Computed values

1T-PtSe$_{2}$, nanosheet, 2 layers by optB88-vdW -> electron affinity 4.73 eV
triclinic Sn$_{3}$Se$_{2}$S$_{4}$ (P$\bar{1}$, #2) by PBE+D3(BJ) -> formation energy -0.48 eV per atom
tetragonal NaLuO$_{2}$ (I4$_{1}$/amd, #141) by DFT (PBE) -> volume 12.7 Å³ per atom
Hf2TiN3 (I4/mmm) by rSCAN -> density of states within about 0.4 eV of the Fermi level 0.346 states/eV per atom
B2 TiZn (Pm$\bar{3}$m, #221), In$_\text{Ti}$ center, 1 in 16 by DFT (PBE) -> lattice constant a 3.158 Å, mean distance from the doped site to its 8 nearest neighbours 2.797 Å, change in volume per atom 1.214 %
rhombohedral Al$_{2}$CTe (R3m, #160), Ga$_\text{Al}$ center (4-fold site), 1 in 32 by PET-OMat-S (machine-learned potential) -> substitution energy 0.48 eV
hexagonal TaGe$_{2}$ (P6$_{2}$22, #180), (0001) facet, 13.5 Å film by DFT (r2SCAN) -> density of states within about 0.2 eV of the Fermi level 0.562 states/eV per atom
tetragonal Al$_{3}$PAs$_{2}$ (I$\bar{4}$m2, #119), (100) facet, 6.0 Å film by revPBE -> ionization energy 5.34 eV
As2Sb2SeTe5 (Cm) by DFT (LDA) -> theoretical widest gap near the Fermi level 0.323 eV, theoretical gap between filled and empty levels 0.323 eV
GaAl3As3Sb (Cm), (010) surface, 8.1 Å film by MACE-MPA-0+D3(BJ) (machine-learned potential) -> surface energy 0.80 J/m²
orthorhombic TaWSi$_{4}$ (Cmmm, #65) by DFT (r2SCAN) -> density of states within about 0.4 eV of the Fermi level 0.239 states/eV per atom
Ni6CuAgAl8 (Cmmm) by DFT (PBEsol) -> formation energy -0.54 eV per atom